ordered TaW0.25Mo0.75 (Pmmm) was studied in r2SCAN, where its imaginary part of the dielectric constant due to interband transitions at 0.5 eV equals 44, its imaginary part of the dielectric constant due to interband transitions at 0.75 eV equals 30, its imaginary part of the dielectric constant due to interband transitions at 1 eV equals 26, its imaginary part of the dielectric constant due to interband transitions at 1.25 eV equals 27, its imaginary part of the dielectric constant due to interband transitions at 1.5 eV equals 22 and its imaginary part of the dielectric constant due to interband transitions at 2 eV equals 15.
Within r2SCAN, TiV6Mn2 (C2/m) is found to have an imaginary part of the dielectric constant due to interband transitions at 3 eV of 26 and an imaginary part of the dielectric constant due to interband transitions at 5 eV of 9.3.
Within r2SCAN, Ba3Ag2In4 (C2/m) is found to have an imaginary part of the dielectric constant due to interband transitions at 0.5 eV of 59, an imaginary part of the dielectric constant due to interband transitions at 0.75 eV of 48, an imaginary part of the dielectric constant due to interband transitions at 1 eV of 33, an imaginary part of the dielectric constant due to interband transitions at 1.25 eV of 27, an imaginary part of the dielectric constant due to interband transitions at 1.5 eV of 21 and an imaginary part of the dielectric constant due to interband transitions at 2 eV of 14.
Within r2SCAN, Pt3Ga2Sb (Cmcm) is found to have an imaginary part of the dielectric constant due to interband transitions at 3 eV of 10 and an imaginary part of the dielectric constant due to interband transitions at 5 eV of 9.3.
Y3Au2Zn (P4/mmm) was studied in r2SCAN, where its imaginary part of the dielectric constant due to interband transitions at 3 eV equals 7.8 and its imaginary part of the dielectric constant due to interband transitions at 5 eV equals 6.2.
YV6Ge6 (P6/mmm) was studied in r2SCAN, where its imaginary part of the dielectric constant due to interband transitions at 0.5 eV equals 62, its imaginary part of the dielectric constant due to interband transitions at 0.75 eV equals 59, its imaginary part of the dielectric constant due to interband transitions at 1 eV equals 42, its imaginary part of the dielectric constant due to interband transitions at 1.25 eV equals 32, its imaginary part of the dielectric constant due to interband transitions at 1.5 eV equals 23 and its imaginary part of the dielectric constant due to interband transitions at 2 eV equals 17.
Within r2SCAN, ErNi4Au (F-43m) is found to have an imaginary part of the dielectric constant due to interband transitions at 3 eV of 7.9 and an imaginary part of the dielectric constant due to interband transitions at 5 eV of 6.3.
Within r2SCAN, MnAl3 (I4/mmm) is found to have an imaginary part of the dielectric constant due to interband transitions at 0.5 eV of 53, an imaginary part of the dielectric constant due to interband transitions at 0.75 eV of 45, an imaginary part of the dielectric constant due to interband transitions at 1 eV of 41, an imaginary part of the dielectric constant due to interband transitions at 1.25 eV of 38, an imaginary part of the dielectric constant due to interband transitions at 1.5 eV of 32 and an imaginary part of the dielectric constant due to interband transitions at 2 eV of 33.
Within r2SCAN, YScGa2 (Amm2) is found to have an imaginary part of the dielectric constant due to interband transitions at 0.5 eV of 34, an imaginary part of the dielectric constant due to interband transitions at 0.75 eV of 27, an imaginary part of the dielectric constant due to interband transitions at 1 eV of 24, an imaginary part of the dielectric constant due to interband transitions at 1.25 eV of 21, an imaginary part of the dielectric constant due to interband transitions at 1.5 eV of 19 and an imaginary part of the dielectric constant due to interband transitions at 2 eV of 16.
Within r2SCAN, vanadium dihydride (I4/mmm) is found to have an imaginary part of the dielectric constant due to interband transitions at 3 eV of 8.5 and an imaginary part of the dielectric constant due to interband transitions at 5 eV of 5.0.
Zr4PSe5 (C2/m) was studied in r2SCAN, where its imaginary part of the dielectric constant due to interband transitions at 3 eV equals 7.4 and its imaginary part of the dielectric constant due to interband transitions at 5 eV equals 8.5.
La4Ag (I4/mmm) was studied in r2SCAN, where its imaginary part of the dielectric constant due to interband transitions at 3 eV equals 8.4 and its imaginary part of the dielectric constant due to interband transitions at 5 eV equals 3.6.
SrAu2Bi (Fm-3m) was studied in r²SCAN+rVV10, where its imaginary part of the dielectric constant due to interband transitions at 3 eV equals 7.5 and its imaginary part of the dielectric constant due to interband transitions at 5 eV equals 6.7.
Sr2Au7Ga (P-4m2) was studied in r2SCAN, where its imaginary part of the dielectric constant due to interband transitions at 0.5 eV equals 90, its imaginary part of the dielectric constant due to interband transitions at 0.75 eV equals 64, its imaginary part of the dielectric constant due to interband transitions at 1 eV equals 33, its imaginary part of the dielectric constant due to interband transitions at 1.25 eV equals 21, its imaginary part of the dielectric constant due to interband transitions at 1.5 eV equals 14 and its imaginary part of the dielectric constant due to interband transitions at 2 eV equals 9.0.
Within r²SCAN+rVV10, CaLaBi (I4/mmm) is found to have an imaginary part of the dielectric constant due to interband transitions at 0.5 eV of 16, an imaginary part of the dielectric constant due to interband transitions at 0.75 eV of 14, an imaginary part of the dielectric constant due to interband transitions at 1 eV of 8.6, an imaginary part of the dielectric constant due to interband transitions at 1.25 eV of 7.4, an imaginary part of the dielectric constant due to interband transitions at 1.5 eV of 6.3 and an imaginary part of the dielectric constant due to interband transitions at 2 eV of 9.4.
BaSrIn2Sn2 (P6_3/mmc) was studied in r2SCAN, where its imaginary part of the dielectric constant due to interband transitions at 3 eV equals 13 and its imaginary part of the dielectric constant due to interband transitions at 5 eV equals 6.2.